trigonal Mg3Y3PtCuAl in P3, no. 143, neutral Pt_Mg defect, 27-atom cell, from the pure elements; SevenNet-l3i5 (machine-learned potential) (remark: doubtful: it relaxed to a cell whose proportions differ from the given one's by over 8%); ΔE_f: -1.41 eV
Mo2GaC MAX phase, Cl_C defect, 1 in 8; BEEF-vdW; electronic density of states near the Fermi level (within about 0.4 eV): 0.574 states/eV per atom
(110)-oriented tetragonal YTi2Co3 surface in P4/mmm, no. 123, 10.5 Å film; HSE; work function: 3.79 eV
tetragonal Ca2Zn7Al in P-4m2, no. 115, La_Ca defect, 1 in 8; r²SCAN; electronic density of states near the Fermi level (within about 0.4 eV): 0.415 states/eV per atom
(110)-oriented tetragonal VFe2Pt3 surface in P4/mmm, no. 123, 7.6 Å film; r²SCAN (remark: doubtful); average nearest-neighbour interatomic distance: 2.640 Å; separation of the film's two opposite outermost atomic planes: 5.992 Å; shortest interatomic distance: 2.601 Å
triclinic LiNb3O8 in P1, no. 1, neutral V_Nb defect (site 3 of 3), 36-atom cell; r2SCAN+D3(BJ); total spin moment m_s of the cell: 3 μ_B; largest single-site spin moment (m_max): 0.769 μ_B
TiSn2S2Se4 in P-3m1, I substituting for Se (next to 3 Ti), 1 in 16; HSE06+D3(BJ) (remark: doubtful); total spin moment m_s of the cell: 0.500 μ_B; largest single-site spin moment (m_max): 0.160 μ_B
Ni3P, (001)-cut slab, about 10 Å thick, with Cu for the outermost Ni; r²SCAN; electronic density of states near the Fermi level (within about 0.2 eV): 0.434 states/eV per atom
monoclinic Sr5Zn2 in C2/c, no. 15; r²SCAN; a: 18.84 Å; b: 7.569 Å; c: 8.299 Å; mass density: 3.221 g cm⁻³; average nearest-neighbour interatomic distance: 3.286 Å; conventional unit-cell parameter β: 97.66 deg
tetragonal RhNiZn2 in P4/mmm, no. 123, neutral V_Zn defect, 32-atom cell, from the pure elements; MACE-MPA-0 (machine-learned potential); ΔE_f: 2.33 eV
(100)-oriented tetragonal Hf2CuGa2 surface in P4/mbm, no. 127, 9.5 Å film; DFT-LDA; computed VBM–CBM gap: 0.00 eV
rhombohedral Sr3MoO6 in R-3, no. 148, Sc_Sr defect, 1 in 12; r2SCAN+D3(BJ)-ATM; computed maximum bandgap in the neighbourhood of the Fermi energy: 2.473 eV; computed occupied-unoccupied gap: 0.434 eV
trigonal Ca2Au2PSb in P3m1, no. 156, S_Sb defect, 1 in 9; r²SCAN; a: 4.463 Å; c: 8.019 Å; mean dopant-site bond length (CN = 3): 2.480 Å; ΔV_atom/V_atom: -0.933 %
(110)-oriented tetragonal Co4Ga3Ge surface in P4/mmm, no. 123, 8.0 Å film; HSE; computed VBM–CBM gap: 0.00 eV
MgCd3O4 in Cmmm, neutral H interstitial, 32-atom cell; DFT-LDA; computed occupied-unoccupied gap: 0.000 eV
(010)-oriented monoclinic Sr2Sc2O5 surface in C2/m, no. 12, 8.2 Å film; HSE; IP: 5.20 eV